Computed values

borophosphosilicate glass (Si₂₈B₆P₄O₇₅, B:P:Si = 3:2:14), one N2 molecule, deepest energy well in a single cell, centered 3.06 Å from the closest atom of the undisturbed matrix, with a closest contact of 3.03 Å between N and O | r2SCAN+rVV10 (remark: not checked against measurements; the glass is a bond-switching model) | solution energy (from the free gas, negative if bound): -0.27 eV | zero-point correction to the solution energy: 0.03 eV
amorphous In-Ga-Zn oxide (In:Ga:Zn = 1:1:2), O atom (bonded to 2 In and 2 Zn at 1.95 to 2.13 Å), defect-free, quenched sample 1 | r2SCAN with semicore states (remark: such values missed their lab check; a learned potential made the glass) | quadrupole coupling C_Q of ¹⁷O: 2.06 MHz
amorphous In-Ga-Zn-O (In:Ga:Zn = 3:1:1), O atom (bonded to 2 In and 2 Zn; 3.90 Å from the defect) at an O vacancy (charge 0; the missing O was bonded to 2 In and 1 Zn; nearest metals In at 2.0 Å, Zn at 2.1 Å, In at 2.6 Å, In at 2.7 Å and Ga at 3.4 Å) | LAK on r2SCAN geometries (remark: such values missed their lab check; a learned potential made the glass; it may ionize in a larger cell) | quadrupole coupling C_Q of ¹⁷O: -2.93 MHz
a-InGaZnO₄, O atom (neighbours Ga at 1.87 Å (which has 4 O), In at 2.16 Å (5 O), In at 2.21 Å (5 O), In at 2.36 Å (5 O); 2.32 Å from the defect) at interstitial H (charge -1; as H on metal; nearest metals In at 2.1 Å, In at 2.1 Å, Zn at 2.7 Å, Ga at 2.7 Å and In at 2.7 Å) | LAK ΔSCF on r2SCAN geometries (remark: not checked against measurements; a learned potential made the glass; usually not the lowest form at this charge; without the cell's charged background, about 0.2 eV higher per unit of positive charge) | core-level O 1s binding-energy shift (relative to its element's mean in the defect-free film): -0.05 eV
gas-phase dissociation MoMeCl4 → MoCl4 + CH3 | B2GP-PLYP-D3(BJ)//ωB97X-D3(BJ) (remark: not checked against measurements) | bond dissociation energy at 0 K: 1.08 eV
the aqueous cleavage of the Si-O bond of SiH3-OSiH3 (a cluster model of hydrogen silsesquioxane) by water, 3 further explicit waters, in pure water, associative path | LC-ωPBE-D3(BJ)/SMD//B3LYP-D4 (remark: this method missed its lab check) | Gibbs energy barrier at 25 °C (largest rise from the reactants or any minimum reached first): 84.4 kJ/mol | log10 of the Eyring rate per bond in s⁻¹ (25 °C, in pure water): -2.0
gaseous Zn(NHtBu), name: (tert-butylamido)zinc | B2GP-PLYP-D3(BJ)//ωB97X-D3(BJ) (remark: not checked against measurements) | vertical ionization energy: 7.48 eV | vertical electron affinity: 1.06 eV | adiabatic electron affinity: 1.23 eV | anion vertical detachment energy: 1.49 eV
a-SiBCN (8 at.% H, Si₂₈B₂₄N₅₄C₈H₁₀ supercell), reaction Si-N + HF → Si-F + H-N of one molecule with one Si-N bond, mean value for 2 representative bonds | PBE0-D3(BJ) on r2SCAN+rVV10 geometries (remark: barely checked against measurements; the glass is a bond-switching model; this glass's gap and easiest reactions may be those of defects; probably about 0.2 eV too low, to judge by coupled cluster on molecules; many such bonds gave no path; the molecule may have easier ways to react; at some sites the attacked bond doesn't fully break) | transition-state energy (relative to the free gas and the empty glass): 0.93 eV | activation barrier (from the molecule's lowest state beside the bond): 1.04 eV
an O dangling bond (backed by one Si) near the interface of SiO2 on Si(111), 4.2 Å into the amorphous SiO2 from interface 1 | HSE06 (remark: one site in one model; the defect moves or rebonds away from this site) | net spin moment (charge state +1): 0.00 μB | length of the O atom's shortest bond, to Si (charge state +1): 1.633 Å | intrinsic atomic orbital (IAO) charge of the O atom (charge state +1): -0.92 e
an In dangling bond (backed by two P and one O) near the interface of Al2O3 on In-terminated InP(001), 0.3 Å into the InP from interface 2, the lower cation-terminated (001) face of InP against Al2O3 | HSE06 (remark: one site in one model; one charge is only metastable; the defect moves or rebonds away from this site; this method failed its lab check on Si and SiC; includes rebonding) | mass-weighted displacement ΔQ between the charge states (+1/-1): 24.2 amu^½ Å
the aqueous conversion of [Ni(C6H8N3O2)(H2O)3]⁺ (octahedral, triplet, ligand bound by 1 amine N, 1 carboxyl O and 1 ring N, protonated at ring N) to [Ni(C6H8N3O2)(H2O)4]⁺ (octahedral, triplet, ligand bound by 1 amine N and 1 ring N, protonated at ring N), balanced by liquid water; ligand, in any protonation state: L-histidinate | r2SCAN-D4/SMD//B3LYP-D4 with no outer waters (remark: not checked against measurements) | standard Gibbs energy change at 25 °C: 19.9 kJ/mol
the reactant complex of the gas-phase ligand exchange AlH(CH3)2 + AlH(CH3)2 → AlH2(CH3) + Al(CH3)3, singlet | ωB97X-D3(BJ) | entropy at 298 K and 1 bar relative to the separated reactants: -193.0 J/(mol K) | Al-Al distance (additional bond between the two reactants): 2.59 Å | Al-Al Mayer bond order (additional bond between the two reactants): 0.30 | H-Al distance (additional bond between the two reactants): 1.74 Å | H-Al Mayer bond order (additional bond between the two reactants): 0.47 | total Hirshfeld charge on the first reactant's atoms: 0.00 e
monoclinic P21/c HfO₂, in-plane lattice fixed to the polar phase's (011) plane at -2% biaxial strain, most stable orientation of this phase | r2SCAN+rVV10 | density: 9.997 g/cm³ | effective polar phonon frequency: 319 cm-1
the reaction TaNCl* + H* → TaN* + HCl* on N-terminated ε-TaN(10-11) | harmonic transition-state theory on rev-vdW-DF2 (remark: this method missed its lab check on barriers; only an estimate, as no saddle converged; a reactant or product has no intact minimum) | log10 of the forward rate constant in s⁻¹ (200 °C, per site at unit coverages): -24.6 | log10 of the forward rate constant in s⁻¹ (300 °C, per site at unit coverages): -18.0 | log10 of the forward rate constant in s⁻¹ (400 °C, per site at unit coverages): -13.4
CH₃NCH₂ adsorbate on RuAl(100), Al-terminated | optB88-vdW//rev-vdW-DF2 (remark: the same calculation in rev-vdW-DF2 missed its lab check on binding energies) | harmonic free energy of adsorption at 10 Pa (200 °C): -0.39 eV | harmonic free energy of adsorption at 10 Pa (300 °C): -0.11 eV | harmonic free energy of adsorption at 10 Pa (400 °C): 0.16 eV
fluorine-passivated α-Al₂O₃(0001) with 10.2 fluorine atoms per nm², reaction AlCl* + F* + HCl(g) → AlCl2* + HF(g) at a top Al atom (originally bonded to 3 F and 3 O), restructured surface, 1.37 nm² supercell | RPBE//r2SCAN+rVV10 (remark: not checked against measurements; a state may be metastable; the starting site has a lower form; the surface has many rebuilt forms, and lower ones may exist) | reaction energy of the ligand's uptake: 0.47 eV